Calculations on Sr5Bi2OSe (space group No. 123) with AM05 yield a calculated band-gap energy of 0.85 eV. With r²SCAN, we obtain for MoPd3Si2 (space group No. 123) a calculated band-gap energy of 0.00 eV.